First-principles data

compound  symmetry  system  theory  remark  surface energy per unit area [J/m²]
MnP-type VAs(001) surface  -  12.5 Å thick layer  PBE  -  1.68
β-Ge3N4(0001) surface  -  4.6 Å thick layer  PBE  doubtful: it includes the strain energy of another functional's geometry  1.94
NbTaN(11-20) surface  P3m1, trigonal  4.6 Å thick layer  PET-OMAD-S (machine-learned potential)  -  2.78
VTiO4(010) surface  Cmmm, orthorhombic  13.0 Å thick layer  RPBE  doubtful: it includes the strain energy of another functional's geometry  0.04